Relaxed structures from a DFT study of C on O's site in a stack of amorphous Al2O3 between Ru(0001) electrodes

They can include metastable forms and reference structures, such as a clean host or a free molecule. Learned potentials proposed many of the starting structures, and made any amorphous part.

A periodic cell (Al56CO83Ru75), relaxed in r2SCAN:
215
Lattice="9.7515 0 0 0.3751 9.7442 0 0.039 -0.5959 27.3026" pbc="T T T"
Ru 8.531 1.712 0.043
Ru 7.448 6.262 0.049
Ru 8.172 8.883 0.009
Ru 3.29 0.411 0.065
Ru 5.905 1.025 0.088
Ru 1.391 2.363 0.075
Ru 3.971 2.963 0.064
Ru 9.303 4.271 0.051
Ru 2.084 4.999 0.129
Ru 4.732 5.539 0.067
Ru 0.296 6.845 0.073
Ru 2.895 7.547 0.061
Ru 5.463 8.219 0.066
Ru 4.76 -0.042 2.104
Ru 7.401 0.607 2.112
Ru 0.26 1.252 2.099
Ru 5.508 2.582 2.121
Ru 8.127 3.208 2.081
Ru 3.635 4.501 2.146
Ru 6.277 5.163 2.082
Ru 8.894 5.81 2.124
Ru 1.762 6.481 2.129
Ru 4.381 7.103 2.114
Ru 7.022 7.764 2.085
Ru 9.644 8.41 2.095
Ru 2.505 9.073 2.098
Ru 2.89 1.923 2.154
Ru 0.976 3.843 2.171
Ru 8.518 1.706 4.245
Ru 6.64 3.652 4.242
Ru 4.774 5.609 4.25
Ru 2.897 7.57 4.242
Ru 5.516 8.196 4.25
Ru 8.147 8.851 4.247
Ru 3.254 0.402 4.254
Ru 5.891 1.062 4.254
Ru 1.395 2.34 4.284
Ru 4.019 2.997 4.26
Ru 9.247 4.299 4.267
Ru 2.133 4.946 4.265
Ru 7.381 6.253 4.262
Ru 9.99 6.91 4.256
Ru 1.011 9.497 4.265
Ru 4.751 -0.028 6.361
Ru 7.376 0.637 6.39
Ru 0.249 1.271 6.419
Ru 2.883 1.911 6.438
Ru 5.533 2.561 6.385
Ru 8.138 3.221 6.424
Ru 0.988 3.863 6.416
Ru 3.637 4.525 6.387
Ru 6.258 5.155 6.38
Ru 8.889 5.814 6.404
Ru 1.742 6.487 6.356
Ru 4.383 7.106 6.404
Ru 6.999 7.756 6.421
Ru 9.636 8.412 6.41
Ru 2.501 9.077 6.422
Ru 5.829 1.014 8.447
Ru 4.018 3.034 8.427
Ru 2.149 4.987 8.422
Ru 4.754 5.634 8.441
Ru 2.845 7.512 8.439
Ru 8.153 8.832 8.436
Ru 3.264 0.385 8.488
Ru 8.519 1.649 8.465
Ru 1.407 2.341 8.494
Ru 6.591 3.645 8.459
Ru 9.278 4.347 8.505
Ru 7.395 6.248 8.458
Ru 10.004 6.905 8.475
Ru 5.476 8.211 8.478
Ru 1.038 9.49 8.457
O 4.719 -0.024 9.996
O 6.136 3.423 10.387
O 8.659 1.172 10.494
Al 2.591 4.105 10.642
Al 7.812 7.326 10.781
O 1.53 2.591 11.044
Al 9.511 2.58 11.075
O 8.914 4.295 11.06
Al 7.084 4.565 11.264
O 7.253 8.882 11.38
O 6.566 6.243 11.589
Al 5.213 0.005 11.732
O 3.853 3.622 11.841
Al 7.861 0.567 11.961
O 1.843 5.135 11.963
Al 9.884 5.343 12.145
O 9.108 6.915 12.087
O 6.32 1.306 12.339
O 3.932 1.124 12.512
Al 2.408 1.968 12.466
Al 5.338 2.771 12.585
O 9.071 2.139 12.758
O 6.875 3.816 12.853
O 4.893 8.544 12.882
Al 5.671 6.944 12.97
O 1.603 0.567 13.197
Al 3.094 4.616 13.235
O 9.051 9.419 13.28
O 4.294 5.947 13.386
Al 8.798 7.744 13.663
Al 3.197 -0.183 13.787
O 9.456 4.679 13.768
O 2.338 3.028 13.862
Al 9.764 0.88 14.011
Al 8.183 3.36 14.017
O 7.084 7.422 14.063
O 4.829 3.269 14.246
O 2.36 5.338 14.742
O 2.903 8.196 14.712
O 9.99 7.143 14.883
Al 0.67 5.416 15.044
O 8.627 1.944 15.093
Al 3.564 6.606 15.126
Al 3.356 2.642 15.336
O 3.612 0.812 15.363
O 7.302 4.297 15.436
Al 5.507 4.491 15.404
O 0.508 0.047 15.547
O 5.288 6.332 15.579
Al 6.534 7.684 15.758
Al 1.461 8.118 15.932
O 7.843 9.07 16.162
Al 7.832 1.056 16.416
O 1.766 2.514 16.503
O 9.896 4.777 16.619
C 4.293 3.782 16.748
O 2.636 6.918 16.739
Al 8.138 5.021 16.79
O 7.637 6.708 16.823
Al 0.896 1.071 16.916
O 6.422 1.811 16.895
O 5.291 8.549 16.93
Al 3.707 0.106 16.998
O 3.219 4.408 17.51
Al 8.477 8.114 17.526
O 2.02 -0.148 17.641
Al 1.448 3.897 17.615
O 0.438 7.973 17.557
O 9.087 1.115 17.783
Al 5.191 2.475 17.802
Al 3.059 6.069 18.252
O 4.108 1.198 18.384
O 7.584 4.627 18.392
O 4.907 6.214 18.482
Al 5.685 7.795 18.482
Al 5.872 4.858 18.929
O 7.368 8.33 18.884
Al 1.539 8.482 18.859
O 0.699 2.869 18.999
O 1.723 5.106 19.052
O 2.828 7.431 19.436
Al 8.998 1.847 19.521
O 5.432 3.252 19.46
O 7.268 1.258 19.71
O 5.164 8.711 19.858
Al 8.212 5.065 20.045
Al 3.664 1.331 20.096
Al 6.411 -0.228 20.199
Al 1.61 3.819 20.212
O 0.526 8.858 20.223
O 9.248 6.367 20.278
O 6.523 5.512 20.471
O 2.518 0.114 20.565
O 8.248 3.385 20.607
Al 6.47 2.499 20.691
O 2.974 2.81 20.799
Al 3.666 8.186 20.815
O 5.156 1.072 21.123
O 9.61 1.452 21.194
Al 9.085 7.824 21.209
Al 0.992 0.081 21.641
O 7.77 9.044 21.554
O 1.142 4.073 21.845
O 4.849 7.314 21.945
Al 6.269 6.263 22.021
Al 8.65 2.506 22.336
O 2.533 8.155 22.319
O 6.754 2.644 22.419
O 7.887 6.726 22.518
Al 2.573 2.881 22.635
O 9.92 8.636 22.698
Al 4.943 0.909 22.933
O 1.747 1.318 22.972
O 5.845 5.108 23.243
Al 7.974 -0.259 23.285
O 4.267 2.51 23.265
Al 0.676 4.626 23.426
Al 4.099 7.782 23.496
O 3.773 -0.181 23.724
O 8.668 1.294 23.715
O 9.007 3.691 23.669
Al 1.46 7.709 23.734
O 6.272 0.208 23.763
Al 5.727 3.425 23.764
O 0.4 6.273 23.944
O 2.204 4.013 24.033
Al 8.457 6.695 24.17
O 2.957 6.695 24.316
Al 2.275 0.507 24.454
O 5.545 7.483 24.573
O 8.216 8.339 24.749
Al 8.434 2.529 25.019
Al 5.882 5.796 24.956
O 1.597 8.961 24.984
O 6.711 2.935 25.132
O 4.654 4.571 25.245
Al 2.962 5.126 25.181
Al 6.511 8.899 25.187
O 7.589 5.68 25.254
O 2.815 1.382 25.865
Ru 6.664 3.016 27.291
Ru 1.073 8.87 27.258

A periodic cell (Al56O84Ru75), relaxed in r2SCAN:
215
Lattice="9.7515 0 0 0.3751 9.7442 0 0.039 -0.5959 27.3026" pbc="T T T"
Ru 3.314 0.406 0.05
Ru 8.549 1.696 0.025
Ru 3.99 2.96 0.042
Ru 9.32 4.256 0.02
Ru 4.745 5.528 0.018
Ru 7.467 6.256 0.021
Ru 0.306 6.834 0.047
Ru 2.922 7.548 0.013
Ru 5.487 8.21 0.046
Ru 5.925 1.018 0.073
Ru 1.415 2.357 0.051
Ru 2.112 4.987 0.063
Ru 7.419 0.602 2.089
Ru 0.278 1.246 2.072
Ru 2.908 1.917 2.134
Ru 5.526 2.577 2.1
Ru 8.148 3.202 2.059
Ru 1.001 3.843 2.143
Ru 3.65 4.498 2.114
Ru 6.289 5.158 2.05
Ru 8.914 5.806 2.099
Ru 1.781 6.471 2.094
Ru 4.396 7.09 2.081
Ru 7.038 7.758 2.065
Ru 9.664 8.398 2.075
Ru 2.525 9.06 2.066
Ru 5.154 9.693 2.087
Ru 3.269 0.398 4.234
Ru 5.908 1.056 4.235
Ru 8.535 1.699 4.226
Ru 4.033 2.997 4.239
Ru 6.656 3.649 4.218
Ru 9.266 4.295 4.239
Ru 2.151 4.943 4.239
Ru 4.787 5.603 4.224
Ru 7.398 6.249 4.235
Ru 10.012 6.9 4.233
Ru 2.91 7.561 4.218
Ru 5.529 8.191 4.229
Ru 8.162 8.847 4.228
Ru 1.029 9.492 4.243
Ru 1.409 2.335 4.262
Ru 4.762 -0.03 6.343
Ru 6.271 5.156 6.349
Ru 1.758 6.477 6.345
Ru 7.389 0.631 6.374
Ru 0.261 1.266 6.403
Ru 2.895 1.91 6.42
Ru 5.545 2.559 6.36
Ru 8.158 3.214 6.393
Ru 1.003 3.863 6.4
Ru 3.646 4.522 6.372
Ru 8.903 5.809 6.373
Ru 4.396 7.106 6.385
Ru 7.013 7.752 6.404
Ru 9.65 8.409 6.387
Ru 2.513 9.073 6.399
Ru 5.832 1.012 8.432
Ru 4.029 3.032 8.414
Ru 6.618 3.654 8.406
Ru 2.165 4.978 8.425
Ru 4.77 5.63 8.422
Ru 7.403 6.261 8.435
Ru 2.856 7.51 8.421
Ru 8.165 8.827 8.418
Ru 1.047 9.48 8.435
Ru 3.267 0.384 8.47
Ru 8.527 1.646 8.461
Ru 1.409 2.342 8.477
Ru 9.289 4.334 8.476
Ru 10.015 6.898 8.454
Ru 5.485 8.219 8.463
O 4.673 0.008 10.011
O 6.184 3.456 10.285
O 8.572 1.176 10.521
Al 2.656 4.034 10.66
Al 7.738 7.285 10.795
Al 9.474 2.549 11.103
O 1.512 2.554 11.062
O 8.835 4.244 11.107
Al 7.001 4.489 11.381
O 7.154 8.842 11.397
O 6.515 6.189 11.632
Al 5.132 0.014 11.752
O 3.945 3.673 11.909
O 1.838 5.113 11.913
Al 7.774 0.52 11.969
Al 9.87 5.305 12.118
O 9.047 6.861 12.095
O 6.246 1.286 12.397
Al 2.272 1.879 12.507
O 3.873 1.167 12.617
O 9.07 2.091 12.807
Al 5.205 2.688 12.86
O 4.821 8.562 12.91
O 6.765 3.729 12.961
Al 5.624 6.964 12.983
Al 3.066 4.647 13.216
O 1.522 0.497 13.27
O 8.975 9.341 13.252
O 4.234 6 13.396
O 9.49 4.594 13.721
Al 8.74 7.674 13.686
O 2.29 3.041 13.793
Al 3.124 -0.221 13.874
Al 8.193 3.285 14.033
Al 9.627 0.781 14.073
O 7.019 7.383 14.118
O 4.718 3.34 14.559
O 2.343 5.289 14.75
O 2.859 8.135 14.772
O 9.942 7.061 14.887
Al 0.642 5.343 15.028
O 8.332 1.781 15.084
Al 3.555 6.549 15.131
Al 3.06 2.592 15.343
O 3.493 0.817 15.398
O 7.514 4.327 15.397
O 0.368 -0.103 15.548
Al 5.735 4.489 15.527
O 5.255 6.239 15.623
Al 6.501 7.614 15.846
Al 1.418 8.026 15.958
O 1.347 2.373 16.223
O 7.748 8.978 16.265
Al 7.489 1.013 16.485
O 0.258 4.764 16.646
O 2.651 6.783 16.772
Al 0.678 0.941 16.904
O 5.901 1.562 16.884
O 3.385 3.405 16.916
Al 8.236 4.944 16.9
O 7.579 6.616 16.953
O 5.188 8.505 16.974
Al 3.758 0.213 17.069
O 5.787 4.209 17.244
Al 1.576 3.674 17.45
O 1.964 -0.137 17.647
O 0.421 7.944 17.567
Al 8.443 8.025 17.645
O 8.875 1.147 17.77
Al 4.92 2.732 17.772
Al 3.174 6.187 18.328
O 3.92 1.357 18.468
O 7.948 4.538 18.549
Al 5.653 7.827 18.543
O 4.934 6.23 18.632
O 2.273 4.768 18.8
O 0.708 2.851 18.926
Al 6.116 4.865 18.874
O 7.296 8.418 18.926
Al 1.49 8.512 18.869
Al 8.915 1.93 19.504
O 5.34 3.361 19.521
O 2.729 7.429 19.508
O 7.198 1.311 19.742
O 5.079 8.789 19.867
O 9.181 6.666 19.976
Al 1.603 3.822 20.123
Al 6.347 -0.162 20.23
Al 3.592 1.363 20.175
Al 8.495 5.097 20.195
O 0.486 9.035 20.183
O 6.704 5.55 20.438
O 2.494 0.12 20.686
Al 6.403 2.583 20.692
O 8.134 3.371 20.688
Al 3.65 8.185 20.865
O 2.814 2.828 20.971
Al 9.065 7.941 21.134
O 5.087 1.107 21.169
O 9.633 1.58 21.189
O 0.582 4.644 21.264
Al 0.925 0.189 21.63
O 7.739 9.106 21.588
O 4.915 7.297 21.927
Al 6.336 6.239 21.971
Al 8.554 2.508 22.312
O 7.99 6.698 22.442
O 2.588 7.996 22.351
O 6.672 2.575 22.46
O 9.962 8.703 22.651
Al 2.705 2.711 22.758
Al 5.015 0.873 22.972
O 1.732 1.279 23.049
Al 0.615 4.759 23.01
O 5.916 5.09 23.219
Al 8.007 -0.237 23.313
O 4.299 2.427 23.422
O 9.084 3.723 23.537
Al 4.132 7.715 23.488
O 2.193 4.182 23.562
O 3.798 -0.234 23.701
O 8.677 1.333 23.721
Al 1.482 7.704 23.726
O 6.315 0.196 23.839
Al 5.743 3.423 23.805
O 0.434 6.277 23.873
Al 8.49 6.67 24.127
O 2.984 6.714 24.435
Al 2.313 0.421 24.482
O 5.591 7.446 24.552
O 8.272 8.307 24.719
Al 8.541 2.637 24.978
Al 5.899 5.76 24.952
O 1.574 8.935 24.995
O 6.8 2.99 25.136
Al 2.89 5.044 25.051
O 4.621 4.535 25.16
O 7.623 5.671 25.224
Al 6.562 8.831 25.201
O 2.846 1.365 25.842
Ru 1.09 8.862 27.241
Ru 6.696 3.014 27.274
Ru 8.236 8.28 27.297

A periodic cell (Al56CO83Ru75, net moment 1.2 μB), relaxed in HSE06:
215
Lattice="9.7515 0 0 0.3751 9.7442 0 0.039 -0.5959 27.3026" pbc="T T T"
Ru 8.616 1.639 0.039
Ru 4.059 2.888 0.049
Ru 9.401 4.201 0.04
Ru 4.801 5.45 0.025
Ru 7.551 6.198 0.024
Ru 5.551 8.172 0.037
Ru 8.264 8.814 -0.001
Ru 3.374 0.36 0.067
Ru 6.003 0.945 0.101
Ru 1.5 2.289 0.081
Ru 2.183 4.923 0.081
Ru 0.38 6.745 0.055
Ru 6.362 5.095 2.037
Ru 7.114 7.689 2.04
Ru 2.599 8.985 2.045
Ru 7.494 0.528 2.079
Ru 0.351 1.175 2.062
Ru 2.985 1.837 2.132
Ru 5.602 2.513 2.093
Ru 8.226 3.134 2.056
Ru 1.084 3.773 2.142
Ru 3.732 4.425 2.098
Ru 8.987 5.737 2.082
Ru 1.862 6.402 2.069
Ru 4.47 7.017 2.051
Ru 9.743 8.329 2.059
Ru 5.226 9.621 2.074
Ru 3.343 0.325 4.206
Ru 5.995 0.979 4.206
Ru 8.616 1.621 4.19
Ru 1.496 2.249 4.232
Ru 4.107 2.922 4.207
Ru 6.747 3.568 4.19
Ru 9.348 4.228 4.201
Ru 2.242 4.871 4.213
Ru 4.87 5.536 4.198
Ru 7.485 6.181 4.202
Ru 0.35 6.829 4.198
Ru 3.014 7.479 4.178
Ru 5.614 8.103 4.192
Ru 8.248 8.766 4.191
Ru 1.115 9.415 4.218
Ru 4.85 -0.115 6.278
Ru 7.477 0.552 6.333
Ru 5.636 2.458 6.309
Ru 8.267 3.118 6.333
Ru 1.106 3.78 6.347
Ru 3.74 4.453 6.328
Ru 6.372 5.081 6.284
Ru 8.985 5.732 6.319
Ru 1.853 6.395 6.29
Ru 9.742 8.332 6.325
Ru 2.601 8.976 6.348
Ru 0.344 1.184 6.36
Ru 2.974 1.828 6.382
Ru 4.479 7.017 6.357
Ru 7.098 7.667 6.352
Ru 4.141 2.963 8.325
Ru 6.704 3.583 8.294
Ru 2.239 4.867 8.343
Ru 8.252 8.741 8.341
Ru 3.372 0.281 8.384
Ru 5.92 0.905 8.368
Ru 8.594 1.566 8.407
Ru 1.483 2.27 8.415
Ru 9.407 4.279 8.388
Ru 4.951 5.447 8.396
Ru 7.514 6.217 8.365
Ru 0.378 6.802 8.367
Ru 2.956 7.438 8.354
Ru 5.588 8.173 8.388
Ru 1.146 9.397 8.364
O 4.741 -0.065 9.912
O 5.9 4.136 10.002
O 8.571 1.24 10.456
Al 2.581 4.059 10.654
Al 7.744 7.334 10.83
O 1.482 2.551 11.028
O 8.796 4.279 11.046
Al 9.448 2.587 11.121
Al 6.942 4.602 11.324
O 7.19 8.901 11.359
Al 5.132 0.011 11.702
O 6.505 6.291 11.661
O 3.9 3.715 11.847
O 1.762 5.123 11.883
Al 7.79 0.582 11.957
O 9.016 6.883 12.128
O 6.218 1.342 12.235
Al 9.799 5.31 12.162
O 3.857 1.166 12.52
Al 2.266 1.89 12.497
O 9.009 2.067 12.771
Al 5.172 2.706 12.791
O 6.755 3.714 12.803
O 4.834 8.58 12.888
Al 5.606 6.975 13.063
Al 3.013 4.694 13.201
O 1.517 0.517 13.274
O 8.941 9.345 13.254
O 4.222 6.002 13.454
O 9.385 4.587 13.735
Al 8.68 7.691 13.747
O 2.319 3.069 13.761
Al 3.127 -0.223 13.893
Al 9.614 0.775 14.08
Al 8.07 3.28 14.055
O 6.976 7.344 14.223
O 4.789 3.264 14.452
O 2.217 5.371 14.671
O 2.867 8.141 14.802
O 9.876 7.08 14.927
O 8.296 1.718 15.039
Al 0.529 5.341 15.075
Al 3.509 6.514 15.194
Al 3.174 2.651 15.304
O 3.565 0.825 15.37
O 7.364 4.208 15.441
O 0.388 -0.05 15.576
Al 5.548 4.308 15.78
O 5.202 6.124 15.774
Al 6.54 7.459 16.009
Al 1.364 8.045 15.973
O 1.531 2.393 16.233
O 7.793 8.801 16.407
Al 7.55 0.86 16.478
O 9.896 4.66 16.636
O 2.537 6.794 16.768
Al 0.751 1.025 16.923
O 6.032 1.558 16.926
C 3.671 3.694 16.938
O 5.183 8.487 17.032
Al 3.794 0.231 17.052
Al 8.076 4.645 17.095
O 7.567 6.436 17.219
Al 1.655 3.754 17.429
O 6.26 4.198 17.554
O 0.439 8.025 17.628
O 2.012 -0.065 17.667
O 8.897 1.231 17.699
Al 5.103 2.682 17.907
Al 8.484 7.801 17.944
Al 2.955 6.256 18.362
O 4.033 1.321 18.502
Al 5.593 7.871 18.637
O 4.708 6.315 18.66
O 8.5 4.027 18.797
O 0.958 2.647 18.86
O 2 4.913 18.882
Al 1.493 8.678 18.894
Al 5.728 4.972 19.035
O 7.227 8.541 18.983
Al 8.881 2.203 19.253
O 2.634 7.525 19.569
O 5.204 3.441 19.717
O 7.19 1.541 19.79
O 9.034 6.804 19.811
O 5.033 8.818 19.974
Al 1.504 3.783 20.107
Al 6.317 -0.005 20.228
Al 3.53 1.4 20.174
Al 8.508 5.142 20.238
O 6.679 5.789 20.242
O 0.402 9.187 20.163
O 2.409 0.172 20.736
Al 6.342 2.697 20.838
Al 3.603 8.219 20.929
O 2.76 2.872 21
O 9.539 1.876 21.113
Al 9.012 8.06 21.062
O 5.036 1.169 21.167
O 7.77 3.786 21.188
O 0.48 4.702 21.229
Al 0.787 0.423 21.561
O 7.723 9.224 21.59
Al 6.349 6.226 21.912
O 4.933 7.27 22.001
Al 8.469 2.631 22.372
O 8.002 6.729 22.37
O 2.634 7.905 22.426
O 6.532 2.4 22.62
O 9.973 8.802 22.607
Al 2.69 2.757 22.768
Al 5.094 0.961 22.979
Al 0.608 4.805 22.982
O 1.678 1.353 23.066
O 5.973 5.074 23.211
Al 8.004 -0.18 23.309
O 4.238 2.45 23.509
O 2.2 4.26 23.54
Al 4.141 7.73 23.544
O 9.12 3.775 23.622
O 3.818 -0.198 23.664
O 8.672 1.393 23.728
Al 1.463 7.783 23.725
O 0.445 6.334 23.829
O 6.315 0.167 23.886
Al 5.699 3.429 23.889
Al 8.499 6.688 24.069
Al 2.344 0.456 24.447
O 2.998 6.776 24.602
O 5.577 7.452 24.694
O 8.315 8.313 24.698
Al 5.956 5.757 24.928
Al 8.572 2.681 25.008
O 1.584 8.993 25.007
Al 2.897 5.065 25.059
O 6.823 3.029 25.19
O 4.655 4.573 25.177
O 7.667 5.72 25.233
Al 6.626 8.822 25.228
O 2.906 1.284 25.892
Ru 1.165 8.823 27.247
Ru 6.762 2.971 27.284
Ru 3.034 6.887 27.293

A periodic cell (Al56CO83Ru75, net moment 1.3 μB), relaxed in HSE06:
215
Lattice="9.7515 0 0 0.3751 9.7442 0 0.039 -0.5959 27.3026" pbc="T T T"
Ru 6.725 3.561 0.009
Ru 8.249 8.82 0.026
Ru 3.369 0.361 0.108
Ru 5.989 0.942 0.124
Ru 8.62 1.646 0.076
Ru 1.496 2.289 0.111
Ru 4.052 2.896 0.087
Ru 9.397 4.202 0.069
Ru 2.177 4.938 0.136
Ru 4.808 5.462 0.078
Ru 7.533 6.198 0.066
Ru 0.384 6.759 0.097
Ru 3.003 7.488 0.079
Ru 5.561 8.17 0.109
Ru 7.483 0.54 2.113
Ru 0.343 1.187 2.103
Ru 5.593 2.52 2.122
Ru 8.216 3.144 2.086
Ru 3.722 4.435 2.144
Ru 6.359 5.1 2.081
Ru 8.981 5.747 2.12
Ru 1.848 6.411 2.127
Ru 4.467 7.033 2.12
Ru 7.108 7.702 2.096
Ru 9.73 8.344 2.093
Ru 2.593 8.997 2.098
Ru 5.222 9.639 2.123
Ru 2.97 1.857 2.175
Ru 1.071 3.779 2.177
Ru 3.333 0.343 4.247
Ru 5.985 0.998 4.246
Ru 8.602 1.636 4.227
Ru 4.097 2.938 4.246
Ru 6.731 3.587 4.226
Ru 9.334 4.243 4.236
Ru 4.86 5.544 4.242
Ru 7.473 6.194 4.24
Ru 0.333 6.848 4.235
Ru 2.997 7.502 4.226
Ru 5.601 8.13 4.239
Ru 8.237 8.789 4.232
Ru 1.484 2.267 4.274
Ru 2.232 4.885 4.255
Ru 1.102 9.428 4.254
Ru 4.832 -0.093 6.328
Ru 6.364 5.107 6.335
Ru 8.973 5.752 6.333
Ru 1.836 6.422 6.328
Ru 7.461 0.574 6.368
Ru 0.329 1.206 6.391
Ru 2.965 1.855 6.426
Ru 5.62 2.485 6.353
Ru 8.246 3.149 6.373
Ru 1.083 3.798 6.383
Ru 3.731 4.467 6.366
Ru 4.465 7.04 6.397
Ru 7.083 7.692 6.389
Ru 9.725 8.351 6.362
Ru 2.589 9.001 6.389
Ru 6.68 3.618 8.348
Ru 3.36 0.303 8.426
Ru 5.903 0.93 8.408
Ru 8.587 1.606 8.43
Ru 4.149 2.997 8.379
Ru 9.396 4.287 8.414
Ru 2.212 4.899 8.368
Ru 4.927 5.479 8.428
Ru 7.497 6.249 8.413
Ru 0.361 6.824 8.4
Ru 2.939 7.473 8.395
Ru 5.574 8.197 8.431
Ru 8.244 8.771 8.373
Ru 1.116 9.415 8.396
Ru 1.445 2.301 8.452
O 4.702 -0.031 9.981
O 5.745 4.045 10.077
O 8.502 1.257 10.478
Al 2.456 4.112 10.636
Al 7.61 7.344 10.806
O 1.391 2.589 11.011
Al 9.361 2.646 11.06
O 8.65 4.316 11.11
Al 6.808 4.636 11.323
O 7.144 8.927 11.408
Al 5.117 -0.002 11.744
O 6.429 6.308 11.76
Al 7.731 0.624 11.942
O 3.69 3.59 11.899
O 1.653 5.112 11.951
O 9.003 6.965 12.045
Al 9.694 5.366 12.111
O 6.166 1.367 12.313
Al 2.262 1.993 12.445
O 3.822 1.183 12.621
O 8.933 2.205 12.76
Al 5.072 2.706 12.817
O 6.598 3.783 12.873
O 4.782 8.601 12.952
O 8.6 -0.257 13.227
O 1.475 0.602 13.2
Al 2.897 4.642 13.234
Al 5.531 6.977 13.193
O 4.03 6.004 13.317
Al 8.744 7.815 13.602
Al 3.055 -0.149 13.813
O 2.12 3.047 13.84
O 9.292 4.723 13.751
Al 9.625 0.935 14.023
Al 8.03 3.396 13.992
O 7.069 7.611 14.074
O 4.553 3.405 14.461
O 2.75 8.215 14.68
O 2.223 5.296 14.811
O 9.899 7.172 14.847
Al 0.517 5.447 15.019
O 8.425 1.979 15.086
Al 3.432 6.626 15.055
O 5.263 6.545 15.245
Al 3.018 2.647 15.34
O 3.421 0.867 15.405
O 7.218 4.413 15.403
O 0.368 0.044 15.531
Al 5.452 4.646 15.463
Al 6.504 7.858 15.749
Al 1.366 8.126 15.909
O 7.733 9.203 16.247
O 1.419 2.495 16.404
Al 7.618 1.205 16.48
O 9.77 4.845 16.622
O 2.619 6.94 16.706
Al 8.011 5.12 16.807
O 7.529 6.818 16.84
Al 0.711 1 16.935
O 6.176 1.986 16.875
O 3.576 3.348 16.93
O 5.213 8.644 16.926
Al 3.601 0.171 17.04
C 4.489 4.566 17.154
Al 1.214 3.82 17.55
O 0.377 7.988 17.527
Al 8.421 8.202 17.56
O 1.916 -0.129 17.664
O 8.932 1.195 17.805
Al 4.973 2.651 17.861
Al 3.358 6.045 18.07
O 4.009 1.248 18.421
O 7.515 4.633 18.385
Al 5.715 8.016 18.504
O 2.167 4.801 18.704
O 5.066 6.461 18.658
Al 1.515 8.374 18.85
Al 5.755 4.872 18.887
O 7.361 8.501 18.922
O 0.594 2.959 19.009
O 2.818 7.333 19.397
O 5.34 3.246 19.544
Al 8.933 1.916 19.569
O 7.233 1.309 19.791
O 5.124 8.871 19.893
Al 8.164 5.06 20.03
Al 1.7 3.835 20.137
O 9.1 6.468 20.062
Al 3.687 1.233 20.164
O 0.537 8.823 20.224
Al 6.409 -0.158 20.308
O 6.48 5.36 20.53
O 2.504 0.049 20.62
O 8.228 3.384 20.619
Al 6.453 2.586 20.74
Al 3.659 8.106 20.799
O 2.904 2.733 20.9
O 5.16 1.091 21.234
O 9.639 1.463 21.198
Al 9.069 7.801 21.191
O 0.982 4.533 21.495
Al 0.976 0.056 21.637
O 7.788 9.038 21.619
O 4.898 7.263 21.903
Al 6.295 6.187 22.037
Al 8.653 2.478 22.342
O 2.586 8.025 22.34
O 6.795 2.629 22.469
O 7.952 6.651 22.48
Al 2.743 2.703 22.718
O 9.967 8.62 22.695
Al 5.013 0.824 23.02
O 1.796 1.239 23.033
Al 0.738 4.688 23.168
Al 8.041 -0.28 23.345
O 5.889 5.057 23.293
O 4.36 2.414 23.407
Al 4.141 7.691 23.472
O 9.151 3.673 23.589
O 3.819 -0.272 23.745
O 8.724 1.29 23.747
Al 5.812 3.381 23.841
O 2.269 4.047 23.77
Al 1.507 7.659 23.751
O 6.345 0.177 23.862
O 0.448 6.238 23.936
Al 8.498 6.626 24.156
O 3.015 6.644 24.381
Al 2.331 0.401 24.506
O 5.621 7.417 24.508
O 8.282 8.267 24.761
Al 8.584 2.591 25.012
Al 5.916 5.755 25.003
O 1.624 8.885 25.024
Al 2.97 5.018 25.132
O 6.847 2.931 25.183
Al 6.567 8.787 25.217
O 4.688 4.506 25.277
O 7.637 5.642 25.278
O 2.898 1.28 25.908
Ru 1.164 8.805 27.294
